Computed values

Crystal	Symmetry	Case	Functional	Remark	Result
MoWCo4Ni2	Cmmm, no. 65	-	EAM (force field)	doubtful: it relaxed to a cell whose proportions differ from the given one's by over 8%	highest zone-centre vibration of the computed cell 298.4 cm⁻¹; energy of mixing from WCo2Ni and MoCo2Ni in the I4/mmm structure -0.236 meV/atom
PdSnS4	P2/m, no. 10	freestanding sheet, 2-layer slab	r2SCAN+D3(BJ)	-	cleavage energy 0.38 J/m²